Computed values

crystal  system  method  remark  result
Cu in place of one N atom 2.4 Å below the N-terminated ε-TaN(10-11) surface  -  RPBE on rescaled rev-vdW-DF2 geometries  the same calculation in rev-vdW-DF2 missed its lab check on pure metals  E$_{subst}$(Cu_N) relative to Cu(s) and NH$_3$(g) − 3/2 H$_2$ 5.28 eV; impurity segregation energy, E(this site) − E(same site type 4.8 Å deep) -0.75 eV
Sc in place of one Si atom 3.1 Å below the Ni-terminated δ-Ni2Si(100) surface  axes b < a < c  RPBE on rescaled rev-vdW-DF2 geometries  the same calculation in rev-vdW-DF2 missed its lab check on pure metals; the clean slab may be magnetic; run without spin, though it may be magnetic; metastable, as a structure with a displaced host atom lies lower  substitution energy E$_{sub}$ (Sc on the Si site, elemental solid reference states) 0.87 eV
Al-terminated NiAl(100) with one Al atom in the surface plane replaced by B  -  rev-vdW-DF2  this method missed its lab check on pure metals; the clean slab may be magnetic  E$_{form}$(B_Al) with respect to BH$_3$(g) − 3/2 H$_2$(g) and solid Al -0.03 eV
RuAl(110) slab with one Br atom substituted at the Ru site 2.1 Å below its Al/Ru-terminated surface  -  rev-vdW-DF2  this method missed its lab check on pure metals  E$_{sub}$ (Br from HBr(g) − ½H$_2$(g), Ru to Ru(s)) 2.84 eV; impurity segregation energy, E(this site) − E(same site type 4.2 Å deep) -0.52 eV
Ru in place of one Ti atom 4.5 Å below the Si-terminated C49-TiSi2(021) surface  axes a < c < b  BEEF-vdW on rescaled rev-vdW-DF2 geometries  the same calculation in rev-vdW-DF2 missed its lab check on pure metals; the real surface would probably be partly covered by its own adatoms  substitution energy E$_{sub}$ (Ru on the Ti site, elemental solid reference states) 1.65 eV
single Cu_Ti substitution 2.2 Å below the (100) surface of TiN  -  r²SCAN+rVV10 on rescaled rev-vdW-DF2 geometries  the same calculation in rev-vdW-DF2 missed its lab check on pure metals  substitution energy E$_{sub}$ (Cu on the Ti site, elemental solid reference states) 4.26 eV; impurity segregation energy, E(this site) − E(same site type 4.2 Å deep) -0.35 eV
Au substituted at the Ti position in non-crystalline Ti$_{38}$B$_{25}$N$_{37}$  site average  PBEsol on r²SCAN geometries  not checked against measurements; a learned potential made the glass  substitution energy relative to bulk Au and bulk Ti 4.16 eV
sulfur replacing one host atom in the outermost plane of the molybdenum (111) surface  -  r²SCAN+rVV10 on rescaled rev-vdW-DF2 geometries  the same calculation in rev-vdW-DF2 missed its lab check on pure metals  E$_{sub}$ (S from H$_2$S(g) − H$_2$(g), Mo to Mo(s)) -2.30 eV; impurity segregation energy, E(this site) − E(same site type 5.2 Å deep) -3.98 eV
Ru substituting for one Si atom in the top layer of the Ni/Si-terminated NiSi(010) surface  axis convention b < a < c, Ru relaxes away from the substitutional site  RPBE on rescaled rev-vdW-DF2 geometries  the same calculation in rev-vdW-DF2 missed its lab check on pure metals; a host atom moved far off its site  substitution energy E$_{sub}$ (Ru on the Si site, elemental solid reference states) 1.54 eV; impurity segregation energy, E(this site) − E(same site type 5.0 Å deep) -1.02 eV
P substituted at the Ta position in non-crystalline TaB$_2$  site average  r2SCAN  not checked against measurements; a learned potential made the glass  substitution energy relative to bulk P and bulk Ta 3.33 eV
Sb on Cu's site in amorphous Cu50Ta50  mean over sites  PBEsol on r²SCAN geometries  not checked against measurements; a learned potential made the glass; only 2 sites gave a value  substitution energy relative to bulk Sb and bulk Cu 0.18 eV
substitutional iridium impurity on a host site 2.2 Å below the stepped (211) face of rhodium  -  r²SCAN+rVV10 on rescaled rev-vdW-DF2 geometries  the same calculation in rev-vdW-DF2 missed its lab check on pure metals; the slab may have a lower magnetic state  substitution energy E$_{sub}$ (Ir on the Rh site, elemental solid reference states) -0.07 eV; impurity segregation energy, E(this site) − E(same site type 4.5 Å deep) 0.01 eV